Simulation summary

1. α-Al2O3(1-102) fluorinated to 8.2 terminal F plus 8.2 bridging F per nm², surface F atom (bonded to 2 Al; 1.4 Å below the adsorbate-free surface's top heavy atom) beside reacted HfCl4 (split into Cl3Hf (on F) and Cl (on Al)), coverage 0.82 × 10¹⁴ cm⁻²: PBEsol ΔSCF on r²SCAN+rVV10 geometries (remark: its lab check passed, but had no case like this; the surface is metastable, as it has a lower form; other products may be lower) F 1s binding energy (referenced to the vacuum level of the adsorbate-free surface, calibrated to one measured line) 695.03 eV
2. AlN(0001) with 0.75 F per top-layer Al atom, surface Al atom (bonded to 3 N, and to C of the adsorbate; 1.8 Å below the adsorbate-free surface's top heavy atom) beside intact adsorbed CO, coverage 1.00 × 10¹⁴ cm⁻²: HSE06 ΔSCF on r²SCAN+rVV10 geometries (remark: its lab check passed, but had no case like this; the slab has an unscreened polarization field; the slab's own field lowers the top's lines by roughly 0.55 eV against the substrate's; its calibration, in a metal, may not carry over; a bond of the surface opens) Al 2p3/2 binding energy (referenced to the vacuum level of the adsorbate-free surface, calibrated to one measured line) 80.55 eV
3. the gas-phase dissociative ionization e⁻ + CrO2(NMe2)2 → CrO(NMe2)2⁺ + O + 2 e⁻: PBE0-D3(BJ)//ωB97X-D3(BJ) (remark: not checked against measurements; the double hybrid and the other functionals disagree) minimum energy thermochemically required for the reaction at 0 K 11.60 eV
4. bare rhodium (111) substrate, band of the umbrella of CH3 bonded to Si (3 modes per cell) at the reacting site after the step SiMe3(NMe2) → SiMe3* + NMe2*, cell area 1.0 nm²: rev-vdW-DF2 (remark: such values missed their lab check in r2SCAN+rVV10; the product may have lower forms) mean harmonic wavenumber weighted by IR intensity 1214 cm-1
5. 4H-SiC, defect pair of the H interstitial and a P substitutional on C (H_i–P_C), at the k site of the C sublattice, magnetization 1 μB (charge state +1) and 0 μB (charge state 0), metastable geometry in charge state +1: HISS (remark: one charge is never the lowest (negative U); this method missed its lab check) transition level ε(0/1+) measured from the VBM 0.63 eV, donor ionization energy (0/1+) 3.05 eV
6. La–Y co-doped polar o-phase Hf0.5Zr0.5O2 (Pca2_1) with La on 6.25% and Y on 6.25% of cation sites, compensated by vacancies on 3.12% of O sites, relaxed lattice parameters and positions (zero stress), one Hf14Zr14La2Y2O62 SQS, no configurational averaging: HSE06 (remark: not checked against measurements) lattice constant a 5.281 Å, b 5.102 Å, c lattice parameter 5.154 Å
7. Si(110):H (1 H per top Si), etch step H2O2(g) → H2O (near the surface, with no covalent bond to it) + O (on the site's own Si and its neighbour Si), with the surface's Si-Si (the named bond) parted (the first reaction of H2O2 near the Si-Si chain bond of (*Si)(*SiH)2SiH), 1.25 nm² surface cell: HSE06-D3(BJ)//r²SCAN+rVV10 (remark: r2SCAN+rVV10 missed its lab check on barriers; another bond may react more easily) reaction barrier measured from the adsorbed initial state 1.22 eV, transition-state energy minus the sum of the isolated reactant energies 1.07 eV, backward activation energy Ea,b 5.75 eV, overall activation barrier ΔE‡ (largest uphill difference between any state and a subsequent one) 1.22 eV
8. monoclinic HfO2 [P21/c, No. 14], Ca substitutional on Hf (Ca_Hf), charge -1, spin 1/2, about C1 symmetry, nucleus: Hf with 7 O at 2.05 to 2.24 Å, 3.84 Å from the atom with the most spin: HSE06 (remark: this charge is never the stable one) ∫(ρ↑ − ρ↓) dV over the atom's Voronoi cell -0.001 electrons, d contribution to the site's PAW-sphere spin magnetisation -0.001 electrons
9. amorphous SiO2 slab bearing 4.1 OH per square nanometer of surface, band of the rock of CH2 bonded to C and Si (mixed with the rock of CH3 bonded to C; rock of CH2 bonded to two C; one mode per cell) at the reacting site before the step O-H* + O-Si(nPr)Cl2* → (O)2Si(nPr)Cl* + HCl (earlier: Si(nPr)Cl3 binds at O-H and loses Cl as HCl), cell area 1.5 nm²: PBEsol (remark: such values missed their lab check in r2SCAN+rVV10; one small patch, and a learned potential made the glass) harmonic vibrational wavenumber ν̃ 776 cm-1
10. H interstitial in amorphous In-Mg-Zn-O (In:Mg:Zn = 3:1:2), charge -1, H coordinated by 2 In (1.88 Å, 2.07 Å), nearest-neighbour O of H at 2.57 Å: r2SCAN (remark: a learned potential made the glass; this method's wavenumbers just missed their lab check) highest-frequency H vibrational mode (harmonic) 1353 cm-1, H Bader charge -0.47 e
11. amorphous In2O3, In atom (neighbours O at 2.11, 2.11, 2.12, 2.18 and 2.19 Å; nearest metal In at 3.24 Å; 2.35 Å from the defect) at an O vacancy (charge +2; the missing O was bonded to 3 In; nearest metals In at 2.2 Å, In at 2.3 Å, In at 2.4 Å, In at 3.1 Å and In at 3.2 Å): HSE06 ΔSCF on r²SCAN geometries (remark: not checked against measurements; a learned potential made the glass; without the cell's charged background, about 0.2 eV higher per unit of positive charge) XPS chemical shift ΔEb of the In 3d level relative to its mean in the defect-free film 0.37 eV
12. bare NiSi(010), in the setting Pnma, whose b is the shortest axis, C atom (bonded to 3 C and O) of intact adsorbed tBuOH, coverage 0.89 per nm²: PBEsol ΔSCF on r²SCAN+rVV10 geometries (remark: its lab check passed, but had no case like this; the thin slab distorts; the surface is metastable, as it has a lower form) C 1s core-level binding energy (CLBE, Fermi-level reference, aligned to one measured peak) 287.35 eV
13. interstitial Au in a-SiCN:H with 39 at.% H, +3 charge state, Fermi level at the middle of the gap, averaged over supercells using the most stable site in each: r²SCAN+rVV10 on r²SCAN geometries (remark: not checked against measurements; the glass is a bond-switching model; charge or spin leaves the guest in some cells) heat of solution relative to bulk Au 7.24 eV, solution energy referenced to the isolated Au atom 3.42 eV
14. amorphous oxide of In and Ga in the atomic ratio 1:5, Ga atom (bonded to 4 O; 3.00 Å from the defect) at interstitial H (charge +1; as a hydroxyl; nearest metals Ga at 2.3 Å, Ga at 2.5 Å, In at 2.5 Å, Ga at 2.6 Å and Ga at 3.0 Å): HSE06 on r²SCAN geometries (remark: such values missed their lab check; a learned potential made the glass) ⁷¹Ga quadrupolar coupling constant C_Q 17.9 MHz
15. orthorhombic TiSi [Pnma, No. 62], P at a vacancy trap on the Ti sublattice: r2SCAN (remark: not checked against measurements) log10 of the vacancy concentration per host atom required to trap 50% of the P at 100 °C -38.4, log10 of the vacancy concentration per host atom required to trap 50% of the P at 400 °C -21.4, log10 of the vacancy concentration per host atom required to trap 50% of the P at 800 °C -13.6
16. SiH2I2* → SiH2I* + I* on the Si-terminated TaSi2(10-12) surface with 7.9 CH3/nm² preadsorbed, surface cell area 1.53 nm²: r²SCAN+rVV10//rev-vdW-DF2 (remark: the same calculation in rev-vdW-DF2 missed its lab check on clean surfaces' barriers; the surface itself rearranges; an adsorbed state may be short-lived; it may split as it lands; the layer has a lower arrangement that the search missed; a lower path, on which other bonds change too, may exist; the barrier may be too low, as DFT didn't follow the whole path) energy barrier for the surface reaction from the adsorbed initial state 2.20 eV
17. TiH3F + SiH4 → TiH4 + SiH3F (gas-phase ligand exchange): ωB97M-V//ωB97X-D3(BJ) (remark: not checked against measurements) enthalpy of reaction at 298 K 119.1 kJ/mol, Gibbs free energy of the products relative to the reactants at 100 °C and 1 bar 119.0 kJ/mol, Gibbs free energy of the products relative to the reactants at 200 °C and 1 bar 118.9 kJ/mol, Gibbs free energy of the products relative to the reactants at 300 °C and 1 bar 118.8 kJ/mol, Gibbs free energy of the products relative to the reactants at 400 °C and 1 bar 118.7 kJ/mol
18. C on Ga's site with added H near the interface of Al2O3 on GaN(0001), interface 1 (Al2O3 on Ga-polar GaN(0001)), 3.3 Å into the GaN: r2SCAN (remark: one site in one model; not checked against measurements) binding energy of H (positive for bound) referenced to the H interstitial 5.1 Å deep in GaN, EF at the conduction-band minimum of GaN 3.03 eV
19. reaction Ti(CH3CH(CH3)O)2* → Ti(CH3CH(CH3)O)* + CH3CH(CH3)O* on Si/Ti-terminated C54-TiSi2(131) (axes a < b < c): harmonic transition-state theory on rev-vdW-DF2 (remark: this method missed its lab check on barriers) log10 of the forward rate coefficient in s⁻¹ at 200 °C -3.4, log10 of the forward rate coefficient in s⁻¹ at 300 °C -0.4, log10 of the forward rate coefficient in s⁻¹ at 400 °C 1.7, log10 of the site-normalized backward rate constant in s⁻¹ at unit coverages, 300 °C 8.0
20. HfZrO4 [Pc, No. 7], Sr substitutional on Hf (Sr_Hf), total spin moment of 2 μB in the +2 charge state and 1 μB in the +1 charge state: DD-r²SCAN (remark: the same atoms are lower as another defect; such values missed their lab check) effective harmonic phonon energy of the q = +2 potential energy curve in the +2/+1 configuration coordinate diagram 28 meV, energy released on relaxing charge state +1 from the equilibrium geometry of charge state +2 to its own 1.55 eV, Huang–Rhys factor S for relaxation in charge state +1 from the geometry of charge state +2 48, effective harmonic phonon energy of the q = +1 potential energy curve in the +2/+1 configuration coordinate diagram 29 meV, luminescence band width at 0 K for capture of an electron by the defect with charge +2 0.60 eV
21. monoclinic BiSbTe3 [P2/m, No. 10], Pb substitutional on Bi (Pb_Bi), chemically ordered alloy: HSE06 + a hydrogenic model with r²SCAN's band mass (remark: an unsure finite-size correction; spin-orbit coupling matters here, and is left out; this method missed its lab check) acceptor ionization energy (1-/0) 0.00 eV, transition level ε(1-/0) measured down from the CBM 0.63 eV
22. the aqueous cleavage of the Cd-Se bond of Cd(OH)(H2O)2-SeH (a cluster model of CdSe) by HF, 3 further explicit waters, etchant at 1 mol/L, an alternative to the lowest path found, direct path with no adduct: ωB97M-V/SMD//B3LYP-D4 (remark: this method missed its lab check; the metal has fewer neighbors than in many solids, so may react far more easily than its film; the metal may hold too few waters; ωB97M-V's barriers on metals are below measured ones) activation free energy at 25 °C (largest rise from the reactants or any earlier minimum) 61.8 kJ/mol
23. single interstitial Ga atom in a-Zn2SiO4, +3 charge state, average over supercells: r²SCAN+rVV10 on r²SCAN geometries (remark: not checked against measurements; a learned potential made the glass; a lower path may be missing) migration barrier over 10 Å from the lowest-energy site 2.65 eV
24. adsorbate-free Ta(110) surface, ordered monolayer of the sulfonic acid C18H38O3S (R-SO3H → RSO3* + ½ H2, R = octadecyl), packing density 4.35 molecules/nm², 1 per supercell: r²SCAN+rVV10 on rev-vdW-DF2 geometries (remark: this kind of calculation missed its lab check; such changes were mostly too negative) work function change upon coating -3.69 eV
25. zinc-blende ZnS(110) with 1 ML H2S relative to surface Zn, 1/3 ML of it dissociated into SH and H, reaction S-H* + Si2Cl6 → S-Si(SiCl3)Cl2* + HCl (first ligand exchange; SiCl3 = trichlorosilyl), 1.22 nm² surface cell: transition-state theory on r²SCAN+rVV10 (remark: this method missed its lab check on barriers; the reference surface relaxed to a lower form) log10 of the number of barrier crossings per second per free site from the gas at 1 Torr, 100 °C -4.5, log10 of the number of barrier crossings per second per free site from the gas at 1 Torr, 200 °C -3.7, log10 of the number of barrier crossings per second per free site from the gas at 1 Torr, 300 °C -3.1, log10 of the number of barrier crossings per second per free site from the gas at 1 Torr, 400 °C -2.7, log10 of the surface reaction rate constant in s⁻¹, starting from the adsorbed state, at 100 °C 2.2, log10 of the surface reaction rate constant in s⁻¹, starting from the adsorbed state, at 200 °C 4.2
26. the reaction Cu(acac)2* → Cu(acac)* + acac* on Al-terminated θ-CuAl2(001) precovered with 1.6 acac per nm², 1.83 nm² cell, acac: acetylacetonate: harmonic transition-state theory on rev-vdW-DF2 (remark: this method missed its lab check on clean surfaces' barriers; the surface itself rearranges; the layer rearranges into a higher form than its reference, and a lower one may exist; an adsorbed state may be short-lived; it may split as it lands; the saddle has no imaginary mode on a rigid slab; the saddle is mainly another motion than the bond's breaking; may be too fast, as any rise to the separated fragments isn't counted) log10 of the forward rate coefficient in s⁻¹ at 200 °C 10.7, log10 of the forward rate coefficient in s⁻¹ at 300 °C 11.1, log10 of the forward rate coefficient in s⁻¹ at 400 °C 11.4
27. homogeneous gas-phase protolytic reaction between Ga(C2H5)2Cl and HCl producing Ga(C2H5)Cl2 and C2H6: CCSD(T)//ωB97X-D3(BJ) enthalpy of reaction at 298 K -124.9 kJ/mol
28. amorphous InGaZnO4 bearing 6.9 OH groups per square nanometer, O atom (in a molecule with no bond to the surface; bonded to C; one of 2 alike) of intact adsorbed CoCp(CO)2, coverage 0.86 × 10¹⁴ cm⁻²: PBEsol ΔSCF on r²SCAN+rVV10 geometries (remark: not checked against measurements; one small patch, and a learned potential made the glass; the surface is metastable, as it has a lower form) core-level O 1s binding-energy shift (relative to O bonded to C in gaseous CoCp(CO)2) -0.49 eV
29. bare buckled-dimer Ge(100)-p(2×2) surface, band of the antisymmetric C-H stretch of CH3 bonded to N (2 modes per cell) at the reacting site after the step SiMe3(NMe2) → SiMe3* + NMe2*, cell area 1.3 nm²: r²SCAN+rVV10 (remark: not checked against measurements; the product may have lower forms) out-of-plane IR intensity per cell 8.3 km/mol
30. a-In–Ga–Zn–O with cation ratio In:Ga:Zn = 1:3:6, Zn atom (bonded to 5 O; 2.29 Å from the defect) at an O vacancy with one H 3.7 Å away (charge -1; as H on metal; the missing O was bonded to 1 Ga and 3 Zn; the metals nearest to the vacant site are Ga at 1.3 Å, Ga at 1.7 Å, Zn at 2.3 Å, Zn at 3.3 Å and Zn at 3.4 Å): r2SCAN (remark: such values missed their lab check; a learned potential made the glass; metals trap two of the electrons, and in HSE06 such forms are almost never as stable as charge +1) C_Q(⁶⁷Zn) 18.3 MHz, quadrupolar asymmetry parameter ηQ 0.47
31. hexagonal VN [P-6m2, No. 187], one extra Ge atom, kick-out configuration on an N site: r2SCAN Ge Bader charge -0.16 e, magnetic moment on the Ge atom 0 Bohr magnetons, Ω_rel 22.1 Å3, minimum Ge-N distance 1.82 Å, minimum Ge-V distance 2.24 Å
32. wurtzite CdS [P63mc], interstitial K: r²SCAN+rVV10 with HSE06 band edges (remark: a lower state may be missing) max. stable charge state q 1 e, minimum stable charge state 0.00 e